When the (11-20) surface plane of CuInO2 (copper indium oxide) (space group R3m, rhombohedral) (3.4 Å film) is calculated with PBEsol, the average nearest-neighbour interatomic distance is 1.934 Å, the geometric slab thickness excluding atomic radii is 2.138 Å and the separation of the closest pair of atoms is 1.846 Å.